Task: estimate the revPBE result for HgIn₂S₄ thiospinel.
Answer: hole mass (harmonic mean over directions) 0.954 m_e

Task: estimate the DFT (LDA) result for orthorhombic PbGePBr (No. 31).
Answer: hole mass (harmonic mean over directions) 0.377 m_e

Task: estimate the PBE+D3 result for KNa2Cl3 (Immm).
Answer: hole mass (harmonic mean over directions) 1.491 m_e

Q: What does DFT-PBE give for triclinic Ba₃SrIn₄O₁₀ (No. 1) (remark: doubtful)?
A: The hole mass (harmonic mean over directions) is 0.774 m_e.

Task: estimate the DFT-PBE result for trigonal SnGe₂Se₂Te (No. 156) (remark: doubtful).
Answer: hole mass (harmonic mean over directions) 0.237 m_e

Q: What does DFT-PBE give for rhombohedral PbSnSTe (No. 160) (remark: doubtful: the gap is so narrow that the bands may be inverted)?
A: The hole mass (harmonic mean over directions) is 0.175 m_e.

Task: estimate the PBE+D3 result for triclinic Cd₈Zn₄SeS₇Te₄ (No. 1).
Answer: hole mass (harmonic mean over directions) 0.289 m_e

Task: estimate the DFT-PBE result for Ba4SnPbO8 (Cmmm) (remark: doubtful).
Answer: hole mass (harmonic mean over directions) 1.783 m_e

Q: What does PBE+D3(BJ) give for a sheet of monoclinic W₃S₅Se (No. 8) (1L)?
A: The hole mass (harmonic mean over directions) is 0.431 m_e.

Q: What does DFT (LDA) give for a sheet of β-ZrNCl (2L)?
A: The hole mass (harmonic mean over directions) is 1.598 m_e.

Q: What does SCAN give for YAl3PN3 (Cm)?
A: The hole mass (harmonic mean over directions) is 0.423 m_e.

Q: What does DFT (LDA) give for monoclinic In₂GaAlP₄ (No. 6)?
A: The hole mass (harmonic mean over directions) is 0.200 m_e and the energy of mixing from In3AlP4 and Ga3AlP4 in the Amm2 structure is 21.11 meV/atom.

Task: estimate the PW91 result for monoclinic Cd₂HgZn₂Te₅ (No. 8).
Answer: hole mass (harmonic mean over directions) 0.122 m_e

Q: What does DFT-PBE give for monoclinic In₂ScGaAl₂N₆ (No. 8)?
A: The hole mass (harmonic mean over directions) is 0.652 m_e and the energy of mixing from InGaAlN3 and InScAlN3 in the Cm structure is 5.853 meV/atom.

Q: What does DFT-r2SCAN give for a sheet of monoclinic GaSe (No. 12) (3L)?
A: The hole mass (harmonic mean over directions) is 0.912 m_e.

Task: estimate the DFT-r2SCAN result for Ba4Y2ScInSe10 (Cm).
Answer: hole mass (harmonic mean over directions) 0.520 m_e and energy of mixing from Ba2YInSe5 and Ba2YScSe5 in the Cmc21 structure 5.418 meV/atom